{"compound": "amorphous indium zinc oxide with an atomic In:Zn ratio of 2:1", "system": "In atom (bonded to 6 O; 3.61 Å from the defect) at an O vacancy holding two H (charge 0; as two H on metals; the missing O was bonded to 1 In and 2 Zn; nearest metals Zn at 2.0 Å, In at 2.1 Å, Zn at 2.3 Å, In at 3.4 Å and In at 3.4 Å)", "method": "HSE06 on r²SCAN geometries", "remark": "such values missed their lab check, which had only other elements; a learned potential made the glass; the sign means little, as η is near 1", "indium-115 quadrupolar coupling C_Q [MHz]": 177}
{"compound": "the product complex of the gas-phase ligand exchange TaH(CH3)2Cl2 + AlH3 → TaH2(CH3)Cl2 + AlH2(CH3)", "system": "singlet", "method": "ωB97M-V//ωB97X-D3(BJ)", "remark": "not checked against measurements", "H − H(separated reactants) at 298 K [kJ mol⁻¹]": -104.8}
{"compound": "α-quartz SiO2", "space_group": "P3221", "system": "C on O's site next to interstitial K, net spin 2 μB at charge +1 and 1 μB at charge 0, in a metastable form at charge 0", "method": "HISS", "remark": "such values missed their lab check", "PL FWHM (0 K, electron capture, initial charge +1) [eV]": 0.59, "emission bandwidth at 0 K for hole capture by a center of charge 0 [eV]": 0.62}
{"compound": "gaseous VO(NH2)2", "system": "name: diamidooxovanadium", "method": "binary-encounter-Bethe (BEB) theory on G0W0 levels//ωB97X-D3(BJ)", "remark": "not checked against measurements", "peak total electron-impact ionisation cross-section [Å²]": 11.1, "electron energy at the peak of the ionisation cross section [eV]": 84}